Simulation summary

Within r²SCAN, CrBaTeO6 (space group #5) is found to have a quadrupole coupling size (Cr) of 28.2 MHz, a highest NQR line (Cr) of 14.1 MHz, a field gradient Vzz (Te) of 10.1 ×10²¹ V/m² and a field gradient's asymmetry (Te) of 0.10.